Task: estimate the HISS result for the (110) surface of MgY2Sc (P4mm) (14.9 Å film).
Answer: work function Φ 3.15 eV

Task: estimate the r2SCAN result for InScYN3 (P4/nmm, No. 129).
Answer: me* 0.40 mₑ

Task: estimate the PET-OMat-S (machine-learned potential) result for an Al2Co3Mn(101) slab (P4/mmm, No. 123) (10.7 Å thick film).
Answer: surface energy per unit area 2.61 J m⁻²

Q: What does r2SCAN give for a neutral Sc monovacancy (V_Sc) in ScSrAs (P4/nmm, No. 129) (48-site supercell, all Δμ = 0 relative to the elemental phases)?
A: The formation energy E_f is 0.76 eV.

Task: estimate the PBEsol result for a Pt5V4Nb(110) slab (P4/mmm, No. 123) (7.6 Å thick film).
Answer: work function Φ 4.81 eV

Q: What does vdW-DF3-opt2 give for a neutral Ag vacancy (site 1 of 3) in Ba2Ag4Ga3Al (C222) (30-atom cell, from the pure elements) (remark: doubtful: it includes the strain energy of another functional's geometry)?
A: The formation energy E_f is 0.82 eV.

Q: What does r2SCAN give for Si8C2SnGe5 (Fmm2, No. 42)?
A: The V/N is 18.7 Å3/atom.

Task: estimate the PBEsol result for an InAgTi(11-20) slab (P63/mmc, No. 194) (9.3 Å thick film).
Answer: surface energy per unit area 1.25 J m⁻²